{"compound": "clean W(110) surface", "system": "reaction MoOCl4 → MoOCl3* + Cl* at a full inhibitor layer of aniline (bound by aniline → C6H6N* + ½ H2; 2.7 per nm²), less one molecule per cell,, 1.48 nm² cell", "method": "rev-vdW-DF2//r²SCAN+rVV10", "remark": "not checked against measurements; from a constrained structure, not a true saddle", "transition-state energy (relative to the separated reactants) [eV]": -5.02}
{"compound": "OH-terminated amorphous HfO2 (6.7 OH nm⁻²)", "system": "reaction O-H* + Hf(NMe2)4 → O-Hf(NMe2)3* + HNMe2 (Hf(NMe2)4 = tetrakis(dimethylamido)hafnium) at a full inhibitor layer of butyltrihydroxysilane (bound by Si(nBu)(OH)3 + OH* → SiC4H11O3* + H2O; 4.2 per nm²), less one molecule per cell,, 1.19 nm² cell", "method": "optB88-vdW//r²SCAN+rVV10", "remark": "not checked against measurements; one patch of a glass that a learned potential made; the inhibitors move aside, over an unknown barrier; the reference layer relaxed to a lower form", "transition-state energy (relative to the separated reactants) [eV]": 1.84, "activation barrier (from the adsorbed state) [eV]": 3.08, "shift of the transition-state energy by the inhibitor (inhibited less uninhibited surface, each at its best site) [eV]": 3.86, "reaction energy (from the separated reactants to the adsorbed products) [eV]": 1.06, "reaction energy (from the separated reactants to the separated products) [eV]": 0.42}
{"compound": "clean TiN(100)", "system": "reaction SiMe2(nOct)(NMe2) → SiMe2(nOct)* + NMe2* (SiMe2(nOct)(NMe2) = (dimethylamino)dimethyl(octyl)silane), 1.78 nm² cell", "method": "r²SCAN+rVV10", "remark": "this method missed its lab check on barriers", "transition-state energy (relative to the separated reactants) [eV]": -0.36}
{"compound": "clean Cu(111) surface", "system": "reaction [C4H9S]* + SiH(NMe2)3 → NMe2* + [C4H9S]SiH(NMe2)2 (SiH(NMe2)3 = tris(dimethylamino)silane) at a full inhibitor layer of butanethiol (bound by BuSH → C4H9S* + ½ H2; 6.1 per nm²), 1.48 nm² cell", "method": "optB88-vdW//r²SCAN+rVV10", "remark": "not checked against measurements; a surface atom is drawn up, over an unknown barrier; an inhibitor lifts off the surface, over an unknown barrier; from a constrained structure, not a true saddle", "transition-state energy (relative to the separated reactants) [eV]": 4.06, "activation barrier (from the adsorbed state) [eV]": 4.71}
{"compound": "OH-terminated amorphous SiO2 (4.1 OH nm⁻²)", "system": "reaction O-[C10H23Si]* + MoO2Cl2 → O-MoOCl2(O[C10H23Si])* at a full inhibitor layer of (dimethylamino)dimethyl(octyl)silane (bound by SiMe2(nOct)(NMe2) + H* → SiC10H23* + C2H7N; 2.8 per nm²), less one molecule per cell,, 1.45 nm² cell", "method": "r²SCAN+rVV10", "remark": "not checked against measurements; one patch of a glass that a learned potential made; the reference layer relaxed to a lower form; the slab has a lower form", "transition-state energy (relative to the separated reactants) [eV]": 1.09, "activation barrier (from the adsorbed state) [eV]": 1.71, "reaction energy (from the separated reactants to the adsorbed products) [eV]": -0.37}
{"compound": "clean Ta(110) surface", "system": "reaction Ru(EtCp)2 → Ru(EtCp)* + EtCp* (Ru(EtCp)2 = bis(ethylcyclopentadienyl)ruthenium), 1.23 nm² cell", "method": "r²SCAN+rVV10", "remark": "this method missed its lab check on barriers; a higher saddle may lie on the way", "transition-state energy (relative to the separated reactants) [eV]": -3.90}
{"compound": "OH-terminated wz-CoO(0001), 5.7 bridge-bonded OH per nm², a model for cobalt's native oxide", "system": "reaction O-[C6H11]* + MoCl5 → O-MoCl4* + [C6H11]Cl* at a full inhibitor layer of 3-hexyne (bound by hexyne + H* → C6H11*; 2.8 per nm²), less one molecule per cell,, 1.40 nm² cell", "method": "optB88-vdW//r²SCAN+rVV10", "remark": "not checked against measurements; an unconfirmed saddle; its electronic state is in doubt; this method nearly closes the oxide's gap", "transition-state energy (relative to the separated reactants) [eV]": -0.54, "activation barrier (from the adsorbed state) [eV]": 2.27}
{"compound": "clean Ru(0001) surface", "system": "reaction Al(iBu)3 → Al(iBu)2* + iBu* (Al(iBu)3 = triisobutylaluminium) at a full inhibitor layer of butanethiol (bound by BuSH → C4H9S* + ½ H2; 5.7 per nm²), less one molecule per cell,, 1.57 nm² cell", "method": "optB88-vdW//r²SCAN+rVV10", "remark": "not checked against measurements; from a constrained structure, not a true saddle", "transition-state energy (relative to the separated reactants) [eV]": 3.37, "activation barrier (from the adsorbed state) [eV]": 4.53}
{"compound": "native oxide of tungsten, modeled as amorphous WO3 with 4.1 OH per nm²", "system": "reaction O-[C5H13O2Si]* + MoO2Cl2 → O-MoOCl2(O[C5H13O2Si])* at a full inhibitor layer of trimethoxy(propyl)silane (bound by Si(nPr)(OMe)3 + H* → SiC5H13O2* + CH4O; 2.0 per nm²), less one molecule per cell,, 1.46 nm² cell", "method": "rev-vdW-DF2//r²SCAN+rVV10", "remark": "not checked against measurements; from a constrained structure, not a true saddle; one patch of a glass that a learned potential made", "transition-state energy (relative to the separated reactants) [eV]": 1.06, "activation barrier (from the adsorbed state) [eV]": 1.79}
{"compound": "OH-terminated amorphous Al2O3 (7.2 OH nm⁻²)", "system": "reaction O-H* + Hf(NMe2)4 → O-Hf(NMe2)3* + HNMe2 (Hf(NMe2)4 = tetrakis(dimethylamido)hafnium) at a full inhibitor layer of bis(dimethylamino)dimethylsilane (bound by SiMe2(NMe2)2 + H* → SiC4H12N* + C2H7N; 1.8 per nm²), 1.11 nm² cell", "method": "ωB97M-V//r²SCAN+rVV10", "remark": "not checked against measurements; one patch of a glass that a learned potential made; the slab has a lower form; the top may be a constrained point on the way into the layer", "transition-state energy (relative to the separated reactants) [eV]": -0.46}
{"compound": "bare Ir(111)", "system": "reaction Ru(EtCp)2 → Ru(EtCp)* + EtCp* (Ru(EtCp)2 = bis(ethylcyclopentadienyl)ruthenium) at a full inhibitor layer of aniline (bound by aniline → aniline*; 1.3 per nm²), less one molecule per cell,, 1.59 nm² cell", "method": "r²SCAN+rVV10", "remark": "not checked against measurements; from a constrained structure, not a true saddle", "transition-state energy (relative to the separated reactants) [eV]": -2.20, "shift of the transition-state energy by the inhibitor (inhibited less uninhibited surface, each at its best site) [eV]": 0.21}
{"compound": "bare Pt(111)", "system": "reaction [C4H10O3P]* + Ru(tmm)(CO)3 → [C4H10O3P]Ru(tmm)(CO)2* + CO (Ru(tmm)(CO)3 = tricarbonyl(trimethylenemethane)ruthenium) at a full inhibitor layer of butylphosphonic acid (bound by BuPO3H2 → PC4H10O3* + ½ H2; 4.8 per nm²), 1.67 nm² cell", "method": "r²SCAN+rVV10", "remark": "not checked against measurements; an unconfirmed saddle", "transition-state energy (relative to the separated reactants) [eV]": 1.30, "activation barrier (from the adsorbed state) [eV]": 1.67}
{"compound": "clean Mo(110) surface", "system": "reaction MoO2Cl2 → MoO2Cl* + Cl* at a full inhibitor layer of phenylphosphonic acid (bound by PhPO3H2 → PC6H6O3* + ½ H2; 2.0 per nm²), 1.54 nm² cell", "method": "rev-vdW-DF2//r²SCAN+rVV10", "remark": "not checked against measurements; an unconfirmed saddle; other bonds change too", "transition-state energy (relative to the separated reactants) [eV]": -1.23, "activation barrier (from the adsorbed state) [eV]": 0.83}
{"compound": "bare Co(0001)", "system": "reaction CoCp(CO)2 → Co(C5H5)(CO)* + CO* (CoCp(CO)2 = dicarbonyl(cyclopentadienyl)cobalt) at a full inhibitor layer of acetylacetone (enol) (bound by Hacac → C5H7O2* + ½ H2; 2.7 per nm²), 1.47 nm² cell", "method": "rev-vdW-DF2//r²SCAN+rVV10", "remark": "not checked against measurements; from a constrained structure, not a true saddle; the inhibitors move aside, over an unknown barrier; the top may be a constrained point on the way into the layer", "transition-state energy (relative to the separated reactants) [eV]": 1.08, "shift of the transition-state energy by the inhibitor (inhibited less uninhibited surface, each at its best site) [eV]": 3.48}
{"compound": "uncovered cubic TaN(100) in a distorted form", "system": "reaction MoCl5 → MoCl4* + Cl* at a full inhibitor layer of pyridine (bound by pyridine → C5H4N* + ½ H2; 5.2 per nm²), 1.54 nm² cell", "method": "optB88-vdW//r²SCAN+rVV10", "remark": "not checked against measurements; from a constrained structure, not a true saddle; its electronic state is in doubt; the ideal slab's distortion is peculiar to this cell; the reference layer relaxed to a lower form", "transition-state energy (relative to the separated reactants) [eV]": -1.15, "shift of the transition-state energy by the inhibitor (inhibited less uninhibited surface, each at its best site) [eV]": 5.59}
{"compound": "a-Si3N4 slab terminated by NH2 (4.3 nm⁻²) and NH (4.3 nm⁻²)", "system": "reaction N-H* + Ru(EtCp)2 → N-Ru(EtCp)* + EtCpH (Ru(EtCp)2 = bis(ethylcyclopentadienyl)ruthenium) at a full inhibitor layer of octylphosphonic acid (bound by OctPO3H2 + NH2* → PC8H18O3* + NH3; 4.3 per nm²), 1.16 nm² cell", "method": "rev-vdW-DF2//r²SCAN+rVV10", "remark": "not checked against measurements; from a constrained structure, not a true saddle; its edge-sharing tetrahedra may be unusually reactive; one patch of a glass that a learned potential made; other bonds change too; the slab has a lower form", "transition-state energy (relative to the separated reactants) [eV]": 8.02, "activation barrier (from the adsorbed state) [eV]": 8.55, "shift of the transition-state energy by the inhibitor (inhibited less uninhibited surface, each at its best site) [eV]": 6.40}
{"compound": "hydroxylated wurtzite ZnO(0001) (5.6 bridging OH/nm²)", "system": "reaction O-H* + Hf(NMe2)4 → O-Hf(NMe2)3* + HNMe2 (Hf(NMe2)4 = tetrakis(dimethylamido)hafnium) at a full inhibitor layer of aniline (bound by aniline + OH* → C6H6N* + H2O; 4.9 per nm²), less one molecule per cell,, 1.44 nm² cell", "method": "r²SCAN+rVV10", "remark": "not checked against measurements; from a constrained structure, not a true saddle; its electronic state is in doubt; the polar slab has an unscreened field", "transition-state energy (relative to the separated reactants) [eV]": 3.05, "activation barrier (from the adsorbed state) [eV]": 3.74, "shift of the transition-state energy by the inhibitor (inhibited less uninhibited surface, each at its best site) [eV]": 6.07}
{"compound": "hydroxylated (0001) surface of hexagonal La2O3 with 10.0 OH groups per nm²", "system": "reaction HfCl4 → HfCl3* + Cl* at a full inhibitor layer of aniline (bound by aniline + OH* → C6H6N* + H2O; 3.3 per nm²), less one molecule per cell,, 1.20 nm² cell", "method": "r²SCAN+rVV10", "remark": "not checked against measurements; from a constrained structure, not a true saddle; the inhibitors move aside, over an unknown barrier; the slab has a lower form; the surface has many forms, and lower ones may exist", "transition-state energy (relative to the separated reactants) [eV]": -1.34, "activation barrier (from the adsorbed state) [eV]": 0.39, "shift of the transition-state energy by the inhibitor (inhibited less uninhibited surface, each at its best site) [eV]": 1.85}
{"compound": "Si(100)-(2×1), with one OH and one H on each dimer, and every OH on the same side of the row", "system": "reaction O-[C3H9Si]* + HfCl4 → O-HfCl3* + [C3H9Si]Cl at a full inhibitor layer of (dimethylamino)trimethylsilane (bound by SiMe3(NMe2) + H* → SiC3H9* + C2H7N; 3.4 per nm²), 1.18 nm² cell", "method": "optB88-vdW//r²SCAN+rVV10", "remark": "not checked against measurements; from a constrained structure, not a true saddle", "transition-state energy (relative to the separated reactants) [eV]": 3.04, "activation barrier (from the adsorbed state) [eV]": 3.47}
{"compound": "disordered RuO2 on Ru(0001) with an OH density of 3.8 nm⁻² (ruthenium native-oxide model)", "system": "reaction O-H* + Hf(NMe2)4 → O-Hf(NMe2)3* + HNMe2 (Hf(NMe2)4 = tetrakis(dimethylamido)hafnium) at a full inhibitor layer of butanethiol (bound by BuSH + OH* → C4H9S* + H2O; 3.8 per nm²), less one molecule per cell,, 1.57 nm² cell", "method": "rev-vdW-DF2//r²SCAN+rVV10", "remark": "not checked against measurements; an unconfirmed saddle; its electronic state is in doubt; one patch of a glass that a learned potential made; the reference layer relaxed to a lower form", "transition-state energy (relative to the separated reactants) [eV]": 0.24, "shift of the transition-state energy by the inhibitor (inhibited less uninhibited surface, each at its best site) [eV]": 3.04}